FeZr$_6$Cl$_{14}$ in Cmce / r²SCAN+rVV10 / iron phonon band centre: 327 cm⁻¹ / zirconium phonon band centre: 185 cm⁻¹ / chlorine phonon band centre: 182 cm⁻¹